RPBE on r2SCAN geometries predicts that the recoil ejection of Cl from the surface of H/Si(111) (initially one H atop each surface Si) with 2.6 × 10¹⁴ cm⁻² of added HCl (Cl knocked outward at 0° to the surface normal, no atom higher, 1 Cl-Si bond to the substrate, 1.15 nm² supercell at 0 K) (remark: the same calculation in r2SCAN missed its lab check on differences between elements' cohesive energies) has a frozen-atom removal energy (to take neutral Cl far away with every atom frozen) of 4.11 eV.